Calculated properties

Within RPBE//r²SCAN+rVV10, a neutral As atom on P's site in H-covered InP(001)-2×2 (one H on each dimer, 1.39 nm² cell) (remark: r2SCAN+rVV10 missed its lab check) is found to have a segregation energy from the ninth atomic layer to the top atomic layer (a covered site) (negative if favourable) of 0.19 eV, a segregation energy from the ninth atomic layer to the top atomic layer (a threefold site next to one anion) (negative if favourable) of -0.21 eV, a segregation energy from the ninth atomic layer to the third atomic layer (negative if favourable) of -0.14 eV, a segregation energy from the ninth atomic layer to the fifth atomic layer (negative if favourable) of -0.01 eV and a segregation energy from the ninth atomic layer to the seventh atomic layer (negative if favourable) of -0.03 eV.